DFT results

tetragonal Pb4CGe3 (space group No. 115), +3% biaxial strain in the (001) plane, other dimensions held by vdW-DF3-opt2 -> electronic density of states near the Fermi level (within about 0.2 eV) 0.285 states/eV per atom, strain energy 14.98 meV per atom, mean in-plane stress σ∥ (positive = tensile) 2.640 GPa
cubic Ti6IrBi (space group No. 200) by r²SCAN -> electronic density of states near the Fermi level (within about 0.2 eV) 0.976 states/eV per atom
monoclinic ScLa2 (space group No. 15) by LDA -> electronic density of states near the Fermi level (within about 0.2 eV) 1.840 states/eV per atom
trigonal Be2PbS3 (space group No. 164) by LDA -> electronic density of states near the Fermi level (within about 0.2 eV) 0.099 states/eV per atom
trigonal AuB (space group No. 164) by LDA -> electronic density of states near the Fermi level (within about 0.2 eV) 0.370 states/eV per atom, mean magnitude of the group velocity on the Fermi surface 7.977 10⁵ m/s
Zr3SSe3Te2 (space group P3m1) by BEEF-vdW -> electronic density of states near the Fermi level (within about 0.2 eV) 0.250 states/eV per atom
orthorhombic Ni2Te (space group No. 63), +1% biaxial strain in the (010) plane by rMS-RPBEl -> electronic density of states near the Fermi level (within about 0.2 eV) 1.083 states/eV per atom
TiAg5 (space group P4/mmm), on the lattice of HfAg5 by PBEsol+SOC -> electronic density of states near the Fermi level (within about 0.2 eV) 0.619 states/eV per atom, maximum spin magnetic moment on a single atom 0.739 Bohr magnetons, maximum on-site orbital magnetic moment (absolute value) 0.014 Bohr magnetons
hexagonal Cd5Zn (space group No. 187), on the lattice of Mg5Zn by HSE06 -> electronic density of states near the Fermi level (within about 0.2 eV) 0.302 states/eV per atom
rhombohedral Y3As2 (space group No. 166) by GGA-PBEsol -> electronic density of states near the Fermi level (within about 0.2 eV) 0.784 states/eV per atom, Voigt–Reuss–Hill shear modulus 24.47 GPa, Hill-averaged Young's modulus 64.46 GPa, elastic constant C11 110.2 GPa, elastic constant C12 31.34 GPa, elastic constant C13 34.68 GPa
orthorhombic Ti3CuB4 (space group No. 47) by GGA-PBEsol -> electronic density of states near the Fermi level (within about 0.2 eV) 0.362 states/eV per atom, Voigt–Reuss–Hill shear modulus 183.3 GPa, Hill-averaged Young's modulus 430.5 GPa, Poisson's ratio νH in the Hill approximation 0.174, isotropic aggregate VP 9.331 km s⁻¹, aggregate shear-wave velocity VS 5.860 km s⁻¹
beta-lithium aluminide (space group No. 227), +2.25% biaxial strain in the (110) plane by rev-vdW-DF2 -> electronic density of states near the Fermi level (within about 0.2 eV) 0.187 states/eV per atom, mean magnitude of the group velocity on the Fermi surface 5.637 10⁵ m/s, strain energy 5.686 meV per atom, mean in-plane stress σ∥ (positive = tensile) 2.463 GPa
BaZn2Al (space group R-3m) by AM05 -> electronic density of states near the Fermi level (within about 0.2 eV) 0.636 states/eV per atom, mean magnitude of the group velocity on the Fermi surface 5.063 10⁵ m/s
cubic WMn2Ga (space group No. 225) by WC -> electronic density of states near the Fermi level (within about 0.2 eV) 0.772 states/eV per atom, mean magnitude of the group velocity on the Fermi surface 1.990 10⁵ m/s, spin polarization near EF -82.79 %, maximum spin magnetic moment on a single atom 0.643 Bohr magnetons
cubic trivanadium silicide (V3Si) (space group No. 221) by HSE06 -> electronic density of states near the Fermi level (within about 0.2 eV) 0.881 states/eV per atom, mean magnitude of the group velocity on the Fermi surface 2.457 10⁵ m/s
cubic TaRh2Al (space group No. 225) by WC -> electronic density of states near the Fermi level (within about 0.2 eV) 1.070 states/eV per atom, mean magnitude of the group velocity on the Fermi surface 2.506 10⁵ m/s
FeIr7 (space group Fm-3m) by GGA-PBEsol (remark: not the ground state; doubtful) -> electronic density of states near the Fermi level (within about 0.2 eV) 1.074 states/eV per atom
cubic SnCoGe (space group No. 216) by revTPSS -> electronic density of states near the Fermi level (within about 0.2 eV) 0.512 states/eV per atom, mean magnitude of the group velocity on the Fermi surface 5.847 10⁵ m/s
trigonal BaLaAu2Sn2 (space group No. 164) by PBEsol+SOC -> electronic density of states near the Fermi level (within about 0.2 eV) 0.435 states/eV per atom
tetragonal ZrV3P2 (space group No. 107) by r²SCAN -> electronic density of states near the Fermi level (within about 0.2 eV) 0.746 states/eV per atom
MgTaIr2 (space group I4/mmm) by GGA-PBEsol -> electronic density of states near the Fermi level (within about 0.2 eV) 0.245 states/eV per atom, mean magnitude of the group velocity on the Fermi surface 7.475 10⁵ m/s, Voigt–Reuss–Hill shear modulus 117.7 GPa, Hill-averaged Young's modulus 303.6 GPa, elastic constant C11 355.1 GPa, elastic constant C12 175.9 GPa
tetragonal Ti4CoP (space group No. 97) by HISS -> electronic density of states near the Fermi level (within about 0.2 eV) 0.602 states/eV per atom
tetragonal Rh2ZnIn (space group No. 123), on the lattice of Rh2ZnAl by r²SCAN -> electronic density of states near the Fermi level (within about 0.2 eV) 0.268 states/eV per atom, mean magnitude of the group velocity on the Fermi surface 7.129 10⁵ m/s
cubic NbVMo2 (space group No. 216) by HSE06 -> electronic density of states near the Fermi level (within about 0.2 eV) 0.654 states/eV per atom, mean magnitude of the group velocity on the Fermi surface 7.014 10⁵ m/s, Voigt–Reuss–Hill shear modulus 45.85 GPa, Hill-averaged Young's modulus 129.4 GPa, elastic constant C11 399.8 GPa, elastic constant C12 165.0 GPa
hexagonal TiRhGe (space group No. 189) by GGA-PBEsol -> electronic density of states near the Fermi level (within about 0.2 eV) 0.975 states/eV per atom, Voigt–Reuss–Hill shear modulus 71.86 GPa, Hill-averaged Young's modulus 191.8 GPa, elastic constant C11 295.9 GPa, elastic constant C12 140.3 GPa, elastic constant C13 157.0 GPa
tetragonal HfScZnGa (space group No. 119), on the lattice of HfTiZnGa by LDA -> electronic density of states near the Fermi level (within about 0.2 eV) 0.714 states/eV per atom, mean magnitude of the group velocity on the Fermi surface 3.783 10⁵ m/s
cubic MoMn2Al (space group No. 225), -4.5% biaxial strain in the (001) plane by vdW-DF2 -> electronic density of states near the Fermi level (within about 0.2 eV) 0.870 states/eV per atom, mean magnitude of the group velocity on the Fermi surface 2.154 10⁵ m/s, spin polarization near EF -66.92 %, maximum spin magnetic moment on a single atom 0.609 Bohr magnetons, strain energy 54.05 meV per atom, mean in-plane stress σ∥ (positive = tensile) -14.23 GPa
monoclinic MoTiSiGe3 (space group No. 5), -2.25% biaxial strain in the (010) plane, other dimensions held by optB88-vdW -> electronic density of states near the Fermi level (within about 0.2 eV) 0.399 states/eV per atom, strain energy 18.62 meV per atom, mean in-plane stress σ∥ (positive = tensile) -9.078 GPa
rhombohedral Sc2Pt3Al (space group No. 166) by HSE06 -> electronic density of states near the Fermi level (within about 0.2 eV) 0.379 states/eV per atom
hexagonal TiPtSi (space group No. 186) by r²SCAN -> electronic density of states near the Fermi level (within about 0.2 eV) 0.315 states/eV per atom, directionally averaged bare plasma frequency 1.858 eV, ħω_p,ab 2.058 eV, Drude plasma frequency for light polarized along c 1.375 eV, ρ0λ averaged over transport directions 44.97 10⁻¹⁶ Ω m², resistivity–mean free path product in the basal plane 42.73 10⁻¹⁶ Ω m²
Sr2Ca (space group I4/mmm) by LDA (remark: doubtful: the average over energy may be far from the value at the Fermi level itself, and can even change the other way) -> electronic density of states near the Fermi level (within about 0.2 eV) 1.175 states/eV per atom
hexagonal Mo4MgGeC2 (space group No. 187) by r²SCAN -> electronic density of states near the Fermi level (within about 0.2 eV) 0.473 states/eV per atom